According to r2SCAN meta-GGA, Y3Te2 (Pnma, no. 62) has an average volume per atom of 28.7 A^3/atom.

At the HSE06 hybrid DFT level, V2TiO7 (Pa-3, no. 205) shows a magnetization M of 0.00 μB per atom.

At the r2SCAN meta-GGA level, Y5Ir3 (P63/mcm) shows a shear modulus of elasticity of 25 GPa and a Young modulus of 68 GPa.

At the r2SCAN+U level, BiMnO5As (P-1, no. 2) shows a largest local moment of 4.22 Bohr magnetons, a net magnetization of 0.00 T and an energy change from FM to the most stable non-FM ordering of -4 meV per magnetic atom.

According to r2SCAN meta-GGA, Ni7O8 (Fm-3m, no. 225) has a formation energy per atom of -1.16 eV/atom.

According to r2SCAN meta-GGA, PrKSiS4 (P2_1, no. 4) has a mass density of 3.06 g/cm³ and an energy relative to the most stable decomposition products of -54 meV atom⁻¹. When PrKSiS4 (monoclinic) is measured, the density is 3.161 g/cm³ (single crystal, X-ray density).

At the r2SCAN+rVV10 level, TiAg2O3 (C2/c, no. 15) shows a formation energy per atom of -1.76 eV/atom.

According to vdW-DF3-opt2, TaSe2 (P-6m2) has a theoretical VBM–CBM gap of 0.00 eV. In the lab, TaSe2 (2H, P63/mmc) shows a band gap of 0 eV (a metal, no gap).

At the AFQMC on cohesion (against r2SCAN) level, Al5LiS8 (F-43m, no. 216) shows an auxiliary-field quantum Monte Carlo correction to the cohesive energy of 0.12 eV/atom.

According to r2SCAN meta-GGA, the (112) surface of LaNiGe3 (I4mm) (no spin) has a surface energy σ of 0.92 J/m^2.

According to HSE06 hybrid DFT, Ba6N3H2Br (C2/m, no. 12) has a theoretical minimum direct band gap of 2.12 eV.

According to r2SCAN+U, ZnMnFe4O8 (F-43m) has a largest local moment of 4.00 Bohr magnetons, a net magnetization of 1.14 T and an energy change from FM to the most stable non-FM ordering of -113 meV per magnetic atom. As measured, Mn0.5Zn0.5Fe2O4 (alloy, Fd-3m) has a saturation magnetisation of 0.25 T (ceramic).

According to HSE06 hybrid DFT, Cu2B2Se3S (C2, no. 5) has a theoretical minimum direct band gap of 2.36 eV and a theoretical electronic band gap E_g with SOC included of 2.34 eV.

At the r2SCAN meta-GGA level, the (0 1 0) surface plane of AlCaSiN3 (Cc, no. 9) shows an ionization potential of 4.75 eV.

At the r2SCAN meta-GGA level, the (102) surface of LiCaFeN2 (P21/c) shows an ionization potential of 2.66 eV.

At the r2SCAN meta-GGA level, Hf2O (Pnnm) shows a formation energy per atom of -1.88 eV/atom.

According to AFQMC on cohesion (with the RPA's size correction), In2ZnGeN4 (I-42m, no. 121) has a cohesive energy from auxiliary-field quantum Monte Carlo of 3.937 eV/atom and a fraction of the cohesive energy due to electron correlation of 55 %.

At the r2SCAN+U level, V2Cu5O10 (P2_1/c, no. 14) shows a shear modulus of elasticity of 38 GPa and a Young modulus of 91 GPa.

According to r2SCAN meta-GGA, RhB (P63/mmc) has a mass density of 9.35 g/cm³, an energy relative to the most stable decomposition products of -64 meV atom⁻¹, a cohesive energy per atom of 6.25 eV/atom and an electronic density of states at the Fermi level N(E_F) of 0.13 per eV per atom.

At the r2SCAN+rVV10 level, the (5 1 -2) surface plane of AlCdAgTe3 (Cm, no. 8) shows a surface energy σ of 0.40 J/m^2.

At the r2SCAN meta-GGA level, CuFe (P4/mmm, no. 123) shows a mass density of 8.40 g/cm³, an energy relative to the most stable decomposition products of 130 meV atom⁻¹, a cohesive energy per atom of 4.15 eV/atom and an electronic density of states at the Fermi level N(E_F) of 0.53 per eV per atom.

At the r2SCAN+rVV10 level, CdBe4Te5 (I-4m2) shows a bulk modulus K of 57 GPa.

According to r2SCAN+U, BaEr2NiO5 (Immm) (remark: 4f moments left out) has a magnetization M of 0.00 μB per atom.

At the r2SCAN meta-GGA level, FeMn3S6 (R-3, no. 148) shows a theoretical VBM–CBM gap of 0.00 eV.